First-principles data

Compound; Case; Theory; Remark; Result
gas-phase ligand exchange Pt(MeCp)(CH3)3 + BH3 → PtH(MeCp)(CH3)2 + BH2CH3; -; ωB97X-D3(BJ); -; "entropy of the singlet transition state relative to the separated reactants at 298 K and 1 bar -164.0 J/(mol K); zero-point vibrational energy contribution to the enthalpy of activation from separated reactants along the singlet path 11.5 kJ mol⁻¹"
gas-phase reaction Ru(C2H5)Cp(CO)2 + SiH(NH2)3 → RuH(C2H5)(CO)2 + Si(NH2)3(cyclo[CHCHCHCHCH]); "second reactant: a molecular model of a hydride on nitride; surface modeled: silicon nitride"; ωB97X-D3(BJ); another of the model's groups binds in the highest saddle, which may lie too low; "entropy of the singlet transition state relative to the separated reactants at 298 K and 1 bar -208.2 J/(mol K); zero-point vibrational energy contribution to the enthalpy of activation from separated reactants along the singlet path 5.3 kJ mol⁻¹"
gas-phase reaction CoCp(CO)2 + Si(NH2)4 → Co(NHSi(NH2)3)(CO)2 + CpH; "second reactant: a molecular model of an amino group; surface modeled: silicon nitride"; ωB97X-D3(BJ); another of the model's groups binds in the highest saddle, which may lie too low; "entropy of the singlet transition state relative to the separated reactants at 298 K and 1 bar -182.6 J/(mol K); zero-point vibrational energy contribution to the enthalpy of activation from separated reactants along the singlet path -9.2 kJ mol⁻¹"
gas-phase silylation Ru(CH3)Cp(CO)2 + Si2H6 → Ru(SiH3)Cp(CO)2 + SiH3CH3; -; ωB97X-D3(BJ); -; "entropy of the singlet transition state relative to the separated reactants at 298 K and 1 bar -186.2 J/(mol K); zero-point vibrational energy contribution to the enthalpy of activation from separated reactants along the singlet path 8.6 kJ mol⁻¹"
gas-phase reaction NH3 + cyclo[NHSiH2NHSiH2] → NH2SiH2NHSiH2NH2; "second reactant: a molecular model of a silazane ring of two Si; surface modeled: silicon nitride"; ωB97X-D3(BJ); a structure keeps a stray imaginary mode; "entropy of the singlet transition state relative to the separated reactants at 298 K and 1 bar -149.2 J/(mol K); zero-point vibrational energy contribution to the enthalpy of activation from separated reactants along the singlet path 2.6 kJ mol⁻¹"
homogeneous gas-phase silylation step WF6 + SiH4 → W(SiH3)F5 + HF; -; ωB97X-D3(BJ); -; "entropy of the singlet transition state relative to the separated reactants at 298 K and 1 bar -126.1 J/(mol K); zero-point vibrational energy contribution to the enthalpy of activation from separated reactants along the singlet path 1.3 kJ mol⁻¹"
gas-phase conversion of the N,N'-dimethylacetamidinate complex Rh(Me-amd)(CO) to RhH(Me-amd)(OH)(CO) by oxidative addition of H2O; Me-amd: N,N'-dimethylacetamidinate; ωB97X-D3(BJ); -; "entropy of the singlet transition state relative to the separated reactants at 298 K and 1 bar -156.5 J/(mol K); zero-point vibrational energy contribution to the enthalpy of activation from separated reactants along the singlet path -1.4 kJ mol⁻¹"
bimolecular gas-phase abstraction step CH3 + Al(CH3)3 → CH4 + Al(CH2)(CH3)2; -; ωB97X-D3(BJ); -; "Δ‡S at 298 K and 1 bar (doublet PES, referenced to separated reactants) -118.9 J/(mol K); ZPVE term in the enthalpy barrier for the doublet channel with respect to infinitely separated reactants -1.2 kJ mol⁻¹"
homogeneous gas-phase silylation step Al(CH3)2Cl + SiH4 → Al(SiH3)(CH3)2 + HCl; -; ωB97X-D3(BJ); -; "entropy of the singlet transition state relative to the separated reactants at 298 K and 1 bar -134.9 J/(mol K); zero-point vibrational energy contribution to the enthalpy of activation from separated reactants along the singlet path -3.2 kJ mol⁻¹"
the gas-phase silylation WF6 + SiH2Cl2 → W(SiHCl2)F5 + HF; -; ωB97X-D3(BJ); -; "entropy of the singlet transition state relative to the separated reactants at 298 K and 1 bar -153.7 J/(mol K); zero-point vibrational energy contribution to the enthalpy of activation from separated reactants along the singlet path -2.3 kJ mol⁻¹"
the gas-phase ligand exchange SiH2I2 + BH3 → SiH3I + BH2I; -; ωB97X-D3(BJ); -; "entropy of the singlet transition state relative to the separated reactants at 298 K and 1 bar -149.6 J/(mol K); zero-point vibrational energy contribution to the enthalpy of activation from separated reactants along the singlet path 13.6 kJ mol⁻¹"
gas-phase reaction Hf(CH3O)(MeCp)2(CH3) + Si(OH)(NH2)3 → Hf(OSi(NH2)3)(CH3O)(MeCp)(CH3) + MeCpH; "second reactant: a molecular model of a silanol on nitride; surface modeled: silicon nitride; MeCpH: 1-methylcyclopentadiene"; ωB97X-D3(BJ); -; "entropy of the singlet transition state relative to the separated reactants at 298 K and 1 bar -203.5 J/(mol K); zero-point vibrational energy contribution to the enthalpy of activation from separated reactants along the singlet path -11.1 kJ mol⁻¹"